* amorphous SiOCN containing 11 atomic percent hydrogen (modeled as Si$_{40}$O$_{40}$N$_{18}$C$_{10}$H$_{14}$), one Ne atom, at the diffusion bottleneck of one supercell, ring containing 11 Si, 2 C, 2 N and 7 O, centred 2.25 Å from the nearest atom of the undistorted network, closest approach Ne···H 2.30 Å: r²SCAN on r²SCAN+rVV10 geometries (remark: not checked against measurements; the glass is a bond-switching model; the top is approximate, as no saddle converged) barrier to permeation (highest point of the easiest path through the glass, relative to the free gas) 0.05 eV, barrier to diffusion (highest point of the easiest path through the glass, relative to the lowest site) 0.10 eV
* normal-density SiO$_2$ continuous random network generated by bond switching, one N2 molecule, bottleneck of one cell, ring = 7 Si + 7 O, d(bottleneck center–nearest atom) = 2.32 Å in the unperturbed host, guest–host d$_{min}$ = 2.53 Å for N···O: r²SCAN+rVV10 (remark: this method missed its lab check on average over such films; the glass is a bond-switching model) barrier to permeation (highest point of the easiest path through the glass, relative to the free gas) 0.99 eV, barrier to diffusion (highest point of the easiest path through the glass, relative to the lowest site) 1.28 eV, zero-point correction to the barrier to permeation 0.06 eV
* amorphous Si4O5N2, one CO2 molecule: r²SCAN+rVV10 (remark: not checked against measurements; a learned potential made the glass; for the intact gas, which may also react with the glass) barrier to permeation (highest point of the easiest path through the glass, relative to the free gas, median over 5 cells) 1.39 eV, barrier to permeation with zero-point energy (highest point of the easiest path through the glass, relative to the free gas, median over 5 cells) 1.44 eV, barrier to diffusion (highest point of the easiest path through the glass, relative to the lowest site, median over 5 cells) 1.93 eV, barrier to diffusion with zero-point energy (highest point of the easiest path through the glass, relative to the lowest site, median over 5 cells) 1.95 eV
* organosilicate glass (SiCOH) with CH3/Si = 2/3 (Si$_{27}$C$_{18}$O$_{45}$H$_{54}$ model), one Xe atom, at one supercell's bottleneck, with a closest Xe–H contact of 2.88 Å and its centre 1.74 Å from the nearest atom of the empty host: r²SCAN+rVV10 (remark: not checked against measurements; the glass is a bond-switching model; the top is approximate, as no saddle converged) barrier to permeation (highest point of the easiest path through the glass, relative to the free gas) 0.15 eV, barrier to diffusion (highest point of the easiest path through the glass, relative to the lowest site) 0.44 eV, zero-point correction to the barrier to permeation 0.01 eV
* hydrogenated amorphous carbon (a-C:H) with 36% H (modelled as C96H54), one NH3 molecule, at one cell's bottleneck, centred 1.77 Å from the nearest atom of the undisturbed glass, closest contact H to H 1.65 Å: r²SCAN+rVV10 (remark: not checked against measurements; the glass is a bond-switching model; for the intact gas, which may also react with the glass) barrier to permeation (highest point of the easiest path through the glass, relative to the free gas) 1.14 eV, barrier to diffusion (highest point of the easiest path through the glass, relative to the lowest site) 1.66 eV, zero-point correction to the barrier to permeation 0.13 eV
* fluorosilicate glass (SiOF) with 7 atomic percent fluorine (model composition Si$_{36}$F$_8$O$_{68}$), one Cl2 molecule, at the bottleneck of one cell, in a ring of 11 Si and 11 O atoms, centered 1.98 Å from the nearest atom of the unperturbed glass, shortest contact Cl–F 2.76 Å: rev-vdW-DF2 on r²SCAN+rVV10 geometries (remark: not checked against measurements; the glass is a bond-switching model) barrier to permeation (highest point of the easiest path through the glass, relative to the free gas) 1.20 eV, barrier to diffusion (highest point of the easiest path through the glass, relative to the lowest site) 1.59 eV
* BPSG with an atomic ratio B:P:Si = 3:2:14 (modeled as Si$_{28}$B$_6$P$_4$O$_{75}$), one CO2 molecule: rev-vdW-DF2 on r²SCAN+rVV10 geometries (remark: not checked against measurements; the glass is a bond-switching model) barrier to permeation (highest point of the easiest path through the glass, relative to the free gas, median over 5 cells) 1.02 eV, barrier to diffusion (highest point of the easiest path through the glass, relative to the lowest site, median over 5 cells) 1.40 eV
* a-Si:H with C_H = 10 at.% (simulation cell: H$_{12}$Si$_{108}$), one Ar atom, one simulation cell's bottleneck, ring of 16 Si atoms, centered 1.36 Å from the closest atom of the pristine glass, closest contact Ar···H = 2.23 Å: PBE0-D3(BJ) on r²SCAN+rVV10 geometries (remark: not checked against measurements; a learned potential made the glass) barrier to permeation (highest point of the easiest path through the glass, relative to the free gas) 1.85 eV, barrier to diffusion (highest point of the easiest path through the glass, relative to the lowest site) 1.72 eV
* SiCO glass without hydrogen (carbon content 9 at.%, represented by Si$_{42}$C$_{10}$O$_{64}$), one HCl molecule, single-cell bottleneck in a ring containing 12 silicon, 1 carbon and 11 oxygen atoms, center-to-nearest-atom distance 2.72 Å in the pristine glass, closest approach 1.94 Å between H and O: rev-vdW-DF2 on r²SCAN+rVV10 geometries (remark: not checked against measurements; the glass is a bond-switching model; for the intact gas, which may also react with the glass; the top is approximate, as no saddle converged) barrier to permeation (highest point of the easiest path through the glass, relative to the free gas) -0.08 eV, barrier to diffusion (highest point of the easiest path through the glass, relative to the lowest site) 0.33 eV
* OSG (SiCOH) with one methyl group per three Si atoms (modeled as Si$_{30}$C$_{10}$O$_{55}$H$_{30}$), one H2O molecule, at one supercell's bottleneck, with a closest H–O contact of 1.84 Å and its centre 1.13 Å from the nearest atom of the empty host: r²SCAN+rVV10 (remark: not checked against measurements; the glass is a bond-switching model) barrier to permeation (highest point of the easiest path through the glass, relative to the free gas) 0.08 eV, barrier to diffusion (highest point of the easiest path through the glass, relative to the lowest site) 0.55 eV, zero-point correction to the barrier to permeation 0.09 eV
* Nb$_2$O$_5$ in the amorphous state, one Ne atom, bottleneck of one cell, ring = 6 Nb + 6 O, d(bottleneck center–nearest atom) = 2.04 Å in the unperturbed host, guest–host d$_{min}$ = 2.56 Å for Ne···O: r²SCAN+rVV10 (remark: not checked against measurements; a learned potential made the glass; bonds of the glass change) barrier to permeation (highest point of the easiest path through the glass, relative to the free gas) 0.18 eV, barrier to diffusion (highest point of the easiest path through the glass, relative to the lowest site) 0.33 eV, zero-point correction to the barrier to permeation 0.02 eV
* amorphous carbon-doped silicon oxide (SiCOH) with a methyl/Si molar ratio of unity (represented by Si$_{22}$C$_{22}$O$_{33}$H$_{66}$), one Xe atom, at one supercell's bottleneck, with a closest Xe–H contact of 2.90 Å and its centre 1.88 Å from the nearest atom of the empty host: PBE0-D3(BJ) on r²SCAN+rVV10 geometries (remark: not checked against measurements; the glass is a bond-switching model; what the saddle joins is unconfirmed; the barrier is only a lower bound for its path; one of the path's saddles is unconfirmed, so the barrier may be too low) barrier to permeation (highest point of the easiest path through the glass, relative to the free gas) 0.43 eV, barrier to diffusion (highest point of the easiest path through the glass, relative to the lowest site) 0.59 eV
* amorphous Al2O3, one N2 molecule, at one cell's bottleneck, centred 0.73 Å from the nearest atom of the undisturbed glass, closest contact N to O 1.95 Å: r²SCAN+rVV10 (remark: not checked against measurements; a learned potential made the glass; bonds of the glass change; for the intact gas, which may also react with the glass; the gas is partly an ion, which semilocal DFT favours; one of the path's saddles is unconfirmed, so the barrier may be too low; a lower path may be missing) barrier to permeation (highest point of the easiest path through the glass, relative to the free gas) 4.98 eV, barrier to diffusion (highest point of the easiest path through the glass, relative to the lowest site) 4.29 eV, zero-point correction to the barrier to permeation 0.07 eV
* hydrogenated amorphous silicon carbide (a-SiC:H, 42 at.% H, Si$_{40}$C$_{44}$H$_{60}$ cell), one CO2 molecule: rev-vdW-DF2 on r²SCAN+rVV10 geometries (remark: not checked against measurements; the glass is a bond-switching model; for the intact gas, which may also react with the glass; in some cells the barrier is only a lower bound for its path) barrier to permeation (highest point of the easiest path through the glass, relative to the free gas, median over 5 cells) 1.90 eV, barrier to diffusion (highest point of the easiest path through the glass, relative to the lowest site, median over 5 cells) 1.69 eV
* amorphous SiBCN containing 8 atomic percent hydrogen (modeled as Si$_{28}$B$_{24}$N$_{54}$C$_8$H$_{10}$), one NH3 molecule, at one supercell's bottleneck, with a closest N–H contact of 1.63 Å and its centre 1.35 Å from the nearest atom of the empty host: r²SCAN on r²SCAN+rVV10 geometries (remark: not checked against measurements; the glass is a bond-switching model; for the intact gas, which may also react with the glass; the gas only turns or shifts at the saddle; the barrier is only a lower bound for its path; a lower path may be missing) barrier to permeation (highest point of the easiest path through the glass, relative to the free gas) 0.80 eV, barrier to diffusion (highest point of the easiest path through the glass, relative to the lowest site) 2.41 eV
* non-crystalline SiCN hydrogenated to 21 at.% H (cell formula Si$_{46}$N$_{32}$C$_{26}$H$_{28}$), one Xe atom: PBE0-D3(BJ) on r²SCAN+rVV10 geometries (remark: not checked against measurements; the glass is a bond-switching model; in some cells counted from a lower form of the glass, or the gas only turns or shifts at the saddle) barrier to permeation (highest point of the easiest path through the glass, relative to the free gas, median over 5 cells) 4.20 eV, barrier to diffusion (highest point of the easiest path through the glass, relative to the lowest site, median over 5 cells) 3.79 eV
* P2O5-SiO2 glass with an atomic ratio Si:P of 8:1 (model composition Si$_{32}$P$_4$O$_{74}$), one NO molecule, at the bottleneck of one cell, ring of 12 Si, 1 P and 13 O atoms, centered 2.22 Å from the nearest atom of the unperturbed glass, shortest contact O–O 2.51 Å: r²SCAN+rVV10 (remark: not checked against measurements; the glass is a bond-switching model; the search can miss sites where the gas takes an electron or reacts) barrier to permeation (highest point of the easiest path through the glass, relative to the free gas) 0.54 eV, barrier to diffusion (highest point of the easiest path through the glass, relative to the lowest site) 0.88 eV, zero-point correction to the barrier to permeation 0.04 eV
* organosilicate glass (SiCOH) with 25% of its bridges as Si-CH$_2$-Si (Si$_{32}$C$_{16}$O$_{48}$H$_{32}$ model), one Ar atom, at the limiting constriction of one cell, ringed by 11 Si, 3 C and 8 O atoms, centre 0.89 Å from the nearest atom of the unperturbed matrix, nearest contact Ar–H at 2.37 Å: r²SCAN on r²SCAN+rVV10 geometries (remark: not checked against measurements; the glass is a bond-switching model) barrier to permeation (highest point of the easiest path through the glass, relative to the free gas) 1.33 eV, barrier to diffusion (highest point of the easiest path through the glass, relative to the lowest site) 1.41 eV
* a-SiO$_2$ with OH:Si = 1:6 (Si$_{36}$O$_{75}$H$_6$ cell), one N2 molecule, at one supercell's bottleneck, with a closest N–O contact of 2.66 Å and its centre 2.33 Å from the nearest atom of the empty host: PBE0-D3(BJ) on r²SCAN+rVV10 geometries (remark: not checked against measurements; the glass is a bond-switching model) barrier to permeation (highest point of the easiest path through the glass, relative to the free gas) 0.36 eV, barrier to diffusion (highest point of the easiest path through the glass, relative to the lowest site) 0.67 eV
* sp²-bonded amorphous BN, one Xe atom, bottleneck of one cell, ring atoms: 9 B and 9 N, center to nearest atom of unperturbed glass: 1.52 Å, shortest contact: 2.63 Å for Xe–B: PBE0-D3(BJ) on r²SCAN+rVV10 geometries (remark: not checked against measurements; the glass is a bond-switching model; bonds of the glass change) barrier to permeation (highest point of the easiest path through the glass, relative to the free gas) 4.28 eV, barrier to diffusion (highest point of the easiest path through the glass, relative to the lowest site) 4.43 eV
* BSG (Si$_{30}$B$_8$O$_{72}$, B:Si = 4:15), one H2 molecule, bottleneck of one cell, ring = 8 Si + 8 O, d(bottleneck center–nearest atom) = 2.09 Å in the unperturbed host, guest–host d$_{min}$ = 2.41 Å for H···O: r²SCAN+rVV10 (remark: not checked against measurements; the glass is a bond-switching model) barrier to permeation (highest point of the easiest path through the glass, relative to the free gas) 0.26 eV, barrier to diffusion (highest point of the easiest path through the glass, relative to the lowest site) 0.39 eV, zero-point correction to the barrier to permeation 0.10 eV
* HfO$_2$ in the amorphous state, one H2 molecule: rev-vdW-DF2 on r²SCAN+rVV10 geometries (remark: not checked against measurements; a learned potential made the glass; for the intact gas, which may also react with the glass; in some cells the gas reacts beyond the saddle, or a lower path may be missing) barrier to permeation (highest point of the easiest path through the glass, relative to the free gas, median over 5 cells) 2.01 eV, barrier to diffusion (highest point of the easiest path through the glass, relative to the lowest site, median over 5 cells) 1.78 eV
* TiO$_2$ in the amorphous state, one Ar atom, bottleneck of one cell, ring = 5 Ti + 5 O, d(bottleneck center–nearest atom) = 1.62 Å in the unperturbed host, guest–host d$_{min}$ = 2.44 Å for Ar···O: r²SCAN on r²SCAN+rVV10 geometries (remark: not checked against measurements; a learned potential made the glass; bonds of the glass change) barrier to permeation (highest point of the easiest path through the glass, relative to the free gas) 3.95 eV, barrier to diffusion (highest point of the easiest path through the glass, relative to the lowest site) 3.25 eV